amorphous indium gallium zinc oxide with an atomic ratio of In:Ga:Zn = 1:1:2, O atom (bonded to 2 Ga and 1 Zn; 2.17 Å from the defect) at an O vacancy (charge +2; the missing O was bonded to 2 Ga and 1 Zn; nearest metals Zn at 1.9 Å, Ga at 2.2 Å, Zn at 2.5 Å, Zn at 2.6 Å and Ga at 2.9 Å) by HSE06 on r2SCAN geometries (remark: such values missed their lab check; a learned potential made the glass; includes a lasting rearrangement of the glass) => NQCC C_Q for ¹⁷O -5.11 MHz
amorphous indium gallium zinc oxide with an atomic ratio of In:Ga:Zn = 2:1:2, O atom (bonded to 2 Ga and 1 Zn; 3.62 Å from the defect) at interstitial H (charge -1; as a hydroxyl; nearest metals Zn at 2.3 Å, Ga at 2.5 Å, Ga at 2.5 Å, Zn at 2.6 Å and Zn at 2.8 Å) by HSE06 on r2SCAN geometries (remark: such values missed their lab check; a learned potential made the glass; metals trap two of the electrons, and in HSE06 such forms are almost never as stable as charge +1) => NQCC C_Q for ¹⁷O 5.64 MHz
amorphous indium gallium zinc oxide with an atomic ratio of In:Ga:Zn = 4:2:3, O atom (bonded to 3 In; to 4 In without the defect; 2.59 Å from the defect) at interstitial H (charge -1; as a hydroxyl; nearest metals Zn at 2.4 Å, In at 2.6 Å, In at 2.6 Å, In at 3.0 Å and In at 3.0 Å) by HSE06 on r2SCAN geometries (remark: such values missed their lab check; a learned potential made the glass; it may ionize in a larger cell; metals trap two of the electrons, and in HSE06 such forms are almost never as stable as charge +1; includes a lasting rearrangement of the glass) => NQCC C_Q for ¹⁷O 4.91 MHz
a-InGaZnO4 obtained at a quenching rate of 270 K ps⁻¹, O atom (bonded to 3 In and 1 Zn; 3.86 Å from the defect) at interstitial H (charge +1; as a hydroxyl; nearest metals Zn at 2.4 Å, Zn at 2.5 Å, Ga at 2.6 Å, In at 2.8 Å and Zn at 2.8 Å) by HSE06 on r2SCAN geometries (remark: such values missed their lab check; a learned potential made the glass; includes a lasting rearrangement of the glass) => NQCC C_Q for ¹⁷O 2.64 MHz
amorphous indium gallium zinc oxide with an atomic ratio of In:Ga:Zn = 1:2:1, O atom (bonded to 2 Ga and 1 Zn at 1.86 to 2.06 Å), defect-free, quenched sample 1 by r2SCAN with semicore states (remark: such values missed their lab check; a learned potential made the glass) => NQCC C_Q for ¹⁷O 3.71 MHz
In2O3 in the amorphous state, O atom (bonded to 4 In; 3.13 Å from the defect) at an O vacancy holding two H (charge +2; as one H on metal and a hydroxyl; the missing O was bonded to 4 In; nearest metals In at 1.9 Å, In at 2.2 Å, In at 2.3 Å, In at 2.5 Å and In at 3.7 Å) by LAK on r2SCAN geometries (remark: such values missed their lab check; a learned potential made the glass) => NQCC C_Q for ¹⁷O -1.99 MHz
amorphous indium gallium zinc oxide with an atomic ratio of In:Ga:Zn = 1:3:2, O atom (bonded to 2 In, 1 Ga and 1 Zn at 1.85 to 2.41 Å), defect-free, quenched sample 5 by r2SCAN with semicore states (remark: such values missed their lab check; a learned potential made the glass) => NQCC C_Q for ¹⁷O 2.63 MHz
Ga2O3 in the amorphous state, O atom (bonded to 3 Ga; 3.71 Å from the defect) at interstitial H (charge -1; as a hydroxyl; nearest metals Ga at 2.5 Å, Ga at 2.5 Å, Ga at 2.6 Å, Ga at 2.7 Å and Ga at 2.7 Å) by HSE06 on r2SCAN geometries (remark: such values missed their lab check; a learned potential made the glass; metals trap two of the electrons, and in HSE06 such forms are almost never as stable as charge +1; includes a lasting rearrangement of the glass) => NQCC C_Q for ¹⁷O 6.39 MHz
amorphous indium gallium zinc oxide with an atomic ratio of In:Ga:Zn = 3:1:1, O atom (bonded to 2 In, 1 Ga and 1 Zn at 1.85 to 2.30 Å), defect-free, quenched sample 4 by r²SCAN (remark: such values missed their lab check; a learned potential made the glass) => NQCC C_Q for ¹⁷O -3.16 MHz, electric field gradient asymmetry parameter 0.82
amorphous indium gallium zinc oxide with an atomic ratio of In:Ga:Zn = 3:1:2, O atom (bonded to 1 In and 2 Ga; 1.68 Å from the defect) at interstitial H (charge +1; as a hydroxyl; nearest metals In at 2.6 Å, In at 2.6 Å, In at 2.7 Å, Ga at 2.8 Å and Ga at 2.9 Å) by HSE06 on r2SCAN geometries (remark: such values missed their lab check; a learned potential made the glass; the sign means little, as η is near 1) => NQCC C_Q for ¹⁷O 3.81 MHz
amorphous In-Ga-Zn oxide (In:Ga:Zn = 2:2:1), O atom (bonded to 1 In, 2 Ga and 1 Zn at 1.85 to 2.45 Å), defect-free, quenched sample 3 by HSE06 on r2SCAN geometries (remark: such values missed their lab check; a learned potential made the glass; the sign means little, as η is near 1) => NQCC C_Q for ¹⁷O -2.94 MHz
amorphous indium gallium zinc oxide with an atomic ratio of In:Ga:Zn = 1:4:1, O atom (bonded to 1 In and 2 Ga; 3.13 Å from the defect) at an O vacancy holding two H (charge +2; as one H on metal and a hydroxyl; the missing O was bonded to 3 Ga; nearest metals Ga at 1.8 Å, Ga at 2.4 Å, Ga at 2.8 Å, Ga at 2.9 Å and Ga at 3.1 Å) by r²SCAN (remark: such values missed their lab check; a learned potential made the glass) => NQCC C_Q for ¹⁷O 5.17 MHz, electric field gradient asymmetry parameter 0.78